Computed values

Compound	Symmetry	Case	Functional	Remark	Result	observed
SnPbGeSi3N8	Pm	-	optB88-vdW	-	calculated electronic band gap 1.2 eV	-
MnO (manganese monoxide)	R3̄m	+2% [112̄0] uniaxial strain, lateral dimensions fixed	rigid-ion Morse (force field)	doubtful	strain energy per atom 3.010 meV atom⁻¹; tension-positive uniaxial stress 4.311 GPa	-
wurtzite magnesia	P6₃mc	(0001) in-plane biaxial strain of +2.25%, no out-of-plane cell relaxation	r2SCAN meta-GGA	-	calculated smallest valence-to-conduction band gap at the same k-point 3.694 eV	unstrained MgO (rock salt, Fm-3m): band gap 7.7 eV
HfNbC₂	P4/mmm	biaxial ε_∥ = +1.5%, (001) plane	DFT (PBEsol)	without LO-TO splitting	highest-frequency Γ mode without LO–TO splitting 638 cm⁻¹	-
K₃Sb (tripotassium antimonide)	Fm3̄m	P = 2 GPa	PET-OMat-S+D3(BJ) (machine-learned potential)	-	lowest q = 0 optical phonon frequency ν_opt (minus sign if imaginary) 86.51 cm⁻¹	-
Ti₂CrFe	P4/mmm	lattice parameters set to V₂CrFe values	TPSS	-	electronic density of states near the Fermi level (within about 0.2 eV) 0.842 states/eV per atom; ⟨v_F⟩ 4.283 10⁵ m/s	-
ordered AlP₀.₂₅As₀.₇₅	P4̄3m	-	DFT (PBEsol)	-	average volume per atom 22 A^3/atom	-
ordered NbWSe₃.₅Te₀.₅	Cm	biaxial ε_∥ = +1.5%, (100) plane	PBE+D3(BJ)	doubtful	electronic density of states near the Fermi level (within about 0.4 eV) 0.456 states/eV per atom	-
wurtzite gallium(III) nitride	P6₃mc	lattice parameters set to AlN values	DFT (PBE)	-	static k value 9	unstrained GaN (hexagonal, P63mc): static permittivity 9 (298 K)
Zr3Nb3SnSb	R3	-	DFT (PBEsol)	-	electronic density of states near the Fermi level (within about 0.2 eV) 1.365 states/eV per atom	-
SiO₂ (silicon dioxide)	P6₄22	biaxial ε_∥ = +1.6%, (0001) plane	Vashishta (force field)	-	strain energy per atom 1.721 meV atom⁻¹; mean in-plane stress (negative in compression) 1.276 GPa	-
CdSiAs2	I-42d	on the lattice of ZnSiAs2	DFT (PBEsol)	-	m_e* 0.31 m₀	-